[HSE06] brannerite-type V₂MgO₆(001) surface, outermost layer O, subsurface V, from the bulk band edges: ionization energy = 8.1 eV
[r2SCAN] Sn₄AuK₃(100) surface in #59, outermost layer Sn, subsurface K₃AuSn₂, from the bulk band edges: ionization energy = 3.7 eV
[r2SCAN] Al₂InN₃(100) surface in #36, outermost layer Al, subsurface N, from the bulk band edges: ionization energy = 6.0 eV
[r2SCAN] CuTb₂KS₄(001) surface in #63, outermost layer a half layer of KCuS, subsurface S, from the bulk band edges (remark: 4f levels left out): ionization energy = 4.7 eV
[HSE06] PbTiO3 in P21/m, (001) surface, ending in O over O and Pb, from the bulk band edges: ionization energy = 5.8 eV; vs lab value: PbTiO3 (P4mm): ionisation energy 6.9 eV (valence band maximum relative to vacuum)
[r2SCAN] WCa₂O₅(201̄) surface in #5, outermost layer Ca, subsurface O, from the bulk band edges: ionization energy = 5.5 eV
[HSE06] Mo₄GaTe₄Se₄(111) surface in #216, outermost layer Mo, subsurface 3 Se, from the bulk band edges: ionization energy = 3.9 eV
[HSE06] Ag₂GeTe₂S(100) surface in #36, outermost layer Te, subsurface Ag, from the bulk band edges: ionization energy = 5.2 eV
[HSE06] PtPd₃S₄(100) surface in #84, outermost layer a half layer of Pd, subsurface Pd and 2 S, from the bulk band edges: ionization energy = 5.8 eV
[r2SCAN] RuCa₂O₄(001) surface in #61, outermost layer O, subsurface Ca, from the bulk band edges: ionization energy = 2.6 eV
[r2SCAN] AgBi3O6 in P2/m, (110) surface, ending in O over O and O, from the bulk band edges: ionization energy = 5.8 eV
[HSE06] Cr₂ScRbO₈(101̄0) surface in #164, outermost layer O (out of CrO₂), subsurface CrO (out of CrO₂) and 2 O, from the bulk band edges: ionization energy = 9.8 eV
[HSE06] Th3N4 in R-3m, (10-11) surface, ending in N over Th, from the bulk band edges: ionization energy = 3.0 eV
[r²SCAN+U] ordered inverse spinel TiMn₂O₄(100) surface, outermost layer a half layer of O, subsurface Mn₃Ti, from the bulk band edges: ionization energy = 5.2 eV
[r2SCAN] ScSe₂(001) surface in #12, outermost layer Se, subsurface ScSe, from the bulk band edges: ionization energy = 5.1 eV
[HSE06] Zn₂CaF₆(112̄0) surface in #162, outermost layer 2 F, subsurface F, from the bulk band edges: ionization energy = 10.0 eV